Simulation summary

Compound	Space group	System	Method	Calculated electronic gap between occupied and empty levels [eV]
NbRb3SeTe3	R3m	neutral Nb-site vacancy (VNb), 32-atom host supercell	GGA-PBEsol	0.205